Al$_3$CuPd$_2$Zr$_3$ in P-62m, #189 was studied in r2SCAN, where its absolute value of the nuclear quadrupole coupling constant of palladium equals 122 MHz, its highest zero-field quadrupole resonance frequency of the Pd nuclei equals 36.6 MHz, its principal component of the electric field gradient at the copper site equals 1.99 ×10²¹ V/m², its asymmetry parameter of the electric field gradient at Cu equals 0.00, its absolute value of the nuclear quadrupole coupling constant of copper equals 10.6 MHz and its highest zero-field quadrupole resonance frequency of the Cu nuclei equals 5.29 MHz.

VCu$_2$KS$_4$ in Ama2, #40 was studied in r2SCAN, where its absolute value of the nuclear quadrupole coupling constant of vanadium equals 0.690 MHz and its highest zero-field quadrupole resonance frequency of the V nuclei equals 0.144 MHz.

NbMnLaCaO$_6$ in Pc, #7 was studied in r²SCAN+U, where its absolute value of the nuclear quadrupole coupling constant of lanthanum equals 101 MHz, its highest zero-field quadrupole resonance frequency of the La nuclei equals 20.4 MHz, its principal component of the electric field gradient at the manganese site equals 6.19 ×10²¹ V/m², its asymmetry parameter of the electric field gradient at Mn equals 0.10, its absolute value of the nuclear quadrupole coupling constant of manganese equals 49.4 MHz and its highest zero-field quadrupole resonance frequency of the Mn nuclei equals 14.8 MHz.

Within r2SCAN, ThOS in P4/nmm, #129 is found to have an absolute value of the nuclear quadrupole coupling constant of oxygen of 0.385 MHz, a highest zero-field quadrupole resonance frequency of the O nuclei of 0.115 MHz, a principal component of the electric field gradient at the sulfur site of -2.19 ×10²¹ V/m², an asymmetry parameter of the electric field gradient at S of 0.00, an absolute value of the nuclear quadrupole coupling constant of sulfur of 3.67 MHz and a highest zero-field quadrupole resonance frequency of the S nuclei of 1.84 MHz.

CuCoHf$_4$ in P4/mmm, #123 was studied in r2SCAN, where its absolute value of the nuclear quadrupole coupling constant of copper equals 20.3 MHz and its highest zero-field quadrupole resonance frequency of the Cu nuclei equals 10.2 MHz.

Cr$_{14}$MoV in Cmmm, #65 was studied in r2SCAN, where its absolute value of the nuclear quadrupole coupling constant of molybdenum equals 1.10 MHz and its highest zero-field quadrupole resonance frequency of the Mo nuclei equals 0.317 MHz.

Within r2SCAN, Al$_4$NiBa in Cmcm, #63 is found to have an absolute value of the nuclear quadrupole coupling constant of nickel of 4.58 MHz and a highest zero-field quadrupole resonance frequency of the Ni nuclei of 2.31 MHz.

Al$_3$Co$_2$Ba in Cmcm, #63 was studied in r2SCAN, where its absolute value of the nuclear quadrupole coupling constant of cobalt equals 19.1 MHz and its highest zero-field quadrupole resonance frequency of the Co nuclei equals 4.02 MHz.